First-principles data

According to r2SCAN, the (001) facet of tetragonal aluminum selenide (Al₁₁Se₁₆) (space group P4̄m2, No. 115) has an E_surf of 0.27 J/m2.
At the r2SCAN level, orthorhombic intermetallic Sc₂Zn (space group Pnma, No. 62) shows an incompressibility of 72 GPa.
At the r²SCAN+rVV10 level, lisiguangite (BiCuPtS₃) shows a D_calc of 7.86 g/cc, a ΔE vs. competing phases of -49 meV per atom and a cohesive energy per atom of 4.14 eV/atom.
According to r2SCAN, a rhombohedral intermetallic Hf₃Co₈Cu(101̄7) slab (space group R3m, No. 160) has an E_surf of 2.50 J/m2.
At the Boltzmann equation in r²SCAN+rVV10 level, Ag2AlBSe4 (space group I-4) shows a fraction of the phonon thermal conductivity carried by interband tunneling at 300 K (r2SCAN BTE) of 24.00 %, a max-to-min anisotropy ratio of the phonon thermal conductivity at 300 K from r²SCAN BTE calculations of 1.38, a lattice thermal conductivity along the least conductive direction at 300 K (BTE, r2SCAN) of 0.57 W/m-K, an average phonon broadening relative to mode frequency at 300 K from the BTE with the r2SCAN functional of 5.10 % and an orientation-averaged phonon thermal conductivity at 300 K from r²SCAN Boltzmann transport calculations of 0.72 W/m-K.
At the r²SCAN+rVV10 level, the (0001) surface of Cs2Ga6Ge3Te14 (space group P-3m1) shows a VBM depth below vacuum of 4.99 eV.
At the r²SCAN+rVV10 level, orthorhombic BaP₄Te₂ (space group Pnma, No. 62) shows a r2SCAN phonon thermal conductivity in the a direction at 300 K from Boltzmann transport theory of 0.92 W/m-K, a κL along b at 300 K (r2SCAN, phonon BTE) of 4.86 W/m-K, a lattice contribution to the c-axis thermal conductivity at 300 K from Boltzmann transport theory at the r2SCAN level of 0.94 W/m-K, a κ-weighted median phonon MFP (r2SCAN, BTE, 300 K) of 18.0 nm, a Tr(κL)/3 of the isotopically pure material at 300 K (BTE, r2SCAN functional) of 2.27 W/m-K and a relative weight of four-phonon processes in the scattering of heat-conducting phonons at 300 K (r2SCAN Boltzmann transport) of 12.4 %.
According to r²SCAN+rVV10, monoclinic strontium lead oxide (SrPbO₂) (space group C2/c, No. 15) has a mean atomic volume of 17.5 Å³/atom.
According to r²SCAN+rVV10, monoclinic bismuth aluminum sulfide (Bi₃AlS₆) (space group P2₁/m, No. 11) (temperature: 300) has a lattice thermal conductivity along the most conductive direction at 300 K (BTE, r2SCAN) of 2.11 W/m-K, a Tr(κL)/3 of the isotopically pure material at 300 K (BTE, r2SCAN functional) of 1.33 W/m-K, a relative weight of four-phonon processes in the scattering of heat-conducting phonons at 300 K (r2SCAN Boltzmann transport) of 14.4 %, a κ-weighted median phonon MFP (r2SCAN, BTE, 300 K) of 25.1 nm, a r2SCAN phonon thermal conductivity in the a direction at 300 K from Boltzmann transport theory of 0.96 W/m-K and a κL along b at 300 K (r2SCAN, phonon BTE) of 2.11 W/m-K.
According to r2SCAN, orthorhombic tantalum niobium boride (TaNbB₃) (space group Cmcm, No. 63) has a r2SCAN superconducting gap anisotropy on the Fermi surface of 56 %, a ξ0 (clean limit, r2SCAN) of 555 nm, a r2SCAN London penetration depth λL in the clean limit of 41 nm, a λ⟨ω²⟩ (r2SCAN) of 916 meV² and a logarithmically averaged phonon energy ħω_log of 33.0 meV.
According to r2SCAN, Y2Pd2Al (space group Immm) has a D_calc of 6.64 g/cc, a ΔE vs. competing phases of 24 meV per atom, a cohesive energy per atom of 4.90 eV/atom and an electronic density of states at the Fermi level N(EF) of 0.57 per eV per atom.
At the r2SCAN level, a monoclinic intermetallic Fe₈Co₂Ga(001) slab (space group C2/m, No. 12) shows an E_surf of 2.26 J/m2.
At the r2SCAN level, orthorhombic intermetallic Mg₂Pd₅Al (space group Pbam, No. 55) shows a mean atomic volume of 14.9 Å³/atom.
At the r2SCAN level, MnCo2Ni8 (space group C2/m) shows an incompressibility of 206 GPa.
At the Boltzmann equation in r²SCAN+rVV10, with Cd's mass set to 65.4 level, ilmenite-type cadmium titanium oxide (temperature: 300, mass of: Cd, mass: 65.4) shows a relative coherence contribution to the lattice thermal conductivity at 300 K (BTE, r2SCAN, one element's mass changed) of 5.95 %, a r2SCAN BTE 4ph share of heat-carrying phonon scattering at T = 300 K with mass substitution on one element of 6.6 %, a phonon MFP at 50% κL accumulation at 300 K from the r2SCAN BTE with the atomic mass of one element modified of 52.1 nm, a lattice thermal conductivity along the a axis at 300 K from the Boltzmann transport equation in r2SCAN with the atomic mass of one element changed of 8.28 W/m-K, a phonon thermal conductivity along the b axis at T = 300 K from r²SCAN Boltzmann transport calculations with the mass of one atomic species modified of 8.28 W/m-K and a c-axis lattice thermal conductivity at 300 K from the Boltzmann transport equation in r2SCAN with the atomic mass of one element altered of 6.59 W/m-K.
According to vdW-DF3-opt2, orthorhombic intermetallic Rh₂Sn (space group Pnma, No. 62) has a D_calc of 11.37 g/cc, a ΔE vs. competing phases of -8 meV per atom and an electronic density of states at the Fermi level N(EF) of 1.05 per eV per atom.
At the an independent-particle absorption spectrum (r²SCAN+rVV10, shifted to HSE06's gap) level, rhombohedral magnesium mercury cadmium telluride (MgHg₂Cd₂Te₅) (space group R3m, No. 160) (gap: HSE06, wavelength: 589, thickness: 30) shows a calculated optical absorption edge minus bandgap of 0.04 eV, a RI at 589 nm of 3.12 and a birefringence at 589 nm of 0.125.
At the r2SCAN level, trigonal intermetallic Fe₂Zn (space group P3̄m1, No. 164) shows an incompressibility of 145 GPa.
According to r2SCAN, cubic magnesium nickel oxide (Mg₃NiO₄) (space group Pm3̄m, No. 221) has a heat of formation of -2.54 eV/atom.
According to MPB, on r²SCAN with the gap of HSE06, KPaO3 (space group Pm-3m) has a minimum pitch between two waveguides at 450 nm of 900 nm.
At the G₀W₀@r²SCAN level, tetragonal intermetallic CaIr₂Ga₂ (space group P4/nmm, No. 129) (start: r²SCAN) shows a Fermi-level renormalisation factor Z from single-shot GW on r²SCAN of 0.71, a band narrowing at EF from r2SCAN to G0W0 of 4 % and a G0W0 occupied bandwidth (r2SCAN starting point) of 10.32 eV.
According to r2SCAN, hexagonal barium yttrium zinc germanide (BaYZn₂Ge₂) (space group P6₃/mmc, No. 194) has a magnetic moment of 0.11 Bohr magnetons per atom.
At the r2SCAN level, hexagonal potassium zinc antimonide (KZnSb) (space group P6₃/mmc, No. 194) shows a lattice thermal conductivity along the most conductive direction at 300 K (BTE, r2SCAN) of 3.87 W/m-K.
At the r2SCAN level, hcp Pd (space group P63/mmc) shows an incompressibility of 182 GPa. Experimentally, Pd (Fm-3m) has a bulk modulus of 180.8 GPa (298 K, isothermal).
According to r2SCAN, Cr8O21 (space group P1) has a largest site-resolved magnetic moment of 2.17 μ_B, a saturation magnetisation μ_0M_s of 0.00 T and an energy of the lowest non-ferromagnetic order relative to the ferromagnetic state of -27 meV per magnetic atom.
According to r2SCAN, tetragonal intermetallic VPd₆Al (space group P4/mmm, No. 123) has a heat of formation of -0.47 eV/atom.
According to r²SCAN+rVV10, Bi2(SeO3)2(SeO4) (space group C2/c) has a magnetic moment of 0.00 Bohr magnetons per atom.
According to OFR2, tetragonal titanium niobium carbide (TiNb₄C₄) (space group I4/m, No. 87) has a calculated energy gap of 0.00 eV.
According to r2SCAN, a tetragonal CuGa₂AsTe₂(101) slab (space group I4̄m2, No. 119) (remark: may be polar) has an E_surf of 0.54 J/m2.
At the HSE06 level, cubic yttrium indium oxide (Y₃InO₆) (space group Ia3̄, No. 206) (temperature: 300) shows a HSE06 lattice thermal conductivity κ_lat in the c direction at 300 K from the phonon Boltzmann equation of 8.72 W/m-K.
According to r2SCAN, YCoAl2 (space group Cmcm) has an average interband ε2 from 800 to 2500 nm of 28.0, a ⟨σ_abs⟩/V over the 700–1350 nm band for a small sphere in H₂O of 6.1 μm² per μm³ and a ⟨σ_abs⟩/V over the 400–700 nm band for a small sphere in H₂O of 16.5 μm² per μm³.
According to anisotropic Eliashberg theory in r²SCAN, orthorhombic zirconium niobium carbide (ZrNb₂C₃) (space group Immm, No. 71) has a superconducting transition temperature from anisotropic Eliashberg theory with the r2SCAN functional of 9.6 K.